Task: estimate the r2SCAN+rVV10 result for the (102) face of CdAg$_2$SiTe$_4$ (No. 82) (remark: a learned potential puts a cut that couldn't be used 0.07 J/m² lower).
Answer: ionization potential (semilocal DFT) 5.36 eV and semi-local DFT electron affinity (EA) 4.33 eV